1. Si–O bond-breaking reaction of the SiO2 model cluster SiF3-OSiH3 with HF and HCl in water, 3 extra explicit H2O, [preassociated etchant] = 1 M, associative mechanism: ωB97M-V/SMD//B3LYP-D4 (remark: this method missed its lab check) electronic energy of the reactant complex relative to the isolated reactants -31.4 kJ/mol, relative electronic energy of TS1 (Si–F formation and H transfer, separated reactants set to zero) -27.8 kJ/mol, relative electronic energy of the first intermediate (adduct, separated reactants = 0) -57.6 kJ/mol, second-step (H transfer) transition-state electronic energy relative to the reactants at infinite separation -29.4 kJ/mol, E_elec rel. to isolated reactants (2nd intermediate, adduct) -35.8 kJ/mol, electronic energy at the third saddle point (forming Si···O bond) with the separated reactants taken as zero -35.3 kJ/mol